Compound; Symmetry; Theory; Remark; Magnetization M [μB/atom]
Li7O2; Pmmn; r2SCAN; -; 0.00
Cu2MoO3; P-1; r2SCAN; -; 0.00
ordered Ge0.625Si0.375O2; Cmmm; r2SCAN; -; 0.00
Ag2MnSe3S; P21/c; r2SCAN+rVV10; the magnetic order is undecided; 0.43